Within vdW-DF-cx, the (11-20) face of CoCu2Al3 (P3m1, #156) (film 5.4 angstroms in thickness) (remark: doubtful: it includes the strain energy of another functional's geometry) is found to have a specific surface energy of 1.87 J/m². Within vdW-DF3-opt2, the (111) face of dipalladium silicide (Pd2Si) (Fm-3m, #225) (film 13.1 angstroms in thickness) (remark: doubtful: it includes the strain energy of another functional's geometry) is found to have a specific surface energy of 1.19 J/m². The (0001) face of Cu3In (P6_3/mmc, #194) (film 6.4 angstroms in thickness) was studied in PBEsol+D3(BJ) (remark: doubtful: it includes the strain energy of another functional's geometry), where its specific surface energy equals 1.99 J/m². Within r²SCAN, the (100) surface of PdCu8 (I4/mmm) (3.8 Å film) is found to have a specific surface energy of 1.79 J/m².